Calculated properties

Y10ZnIn (space group I4/mmm) was studied in PBEsol, where its bulk modulus equals 46 GPa.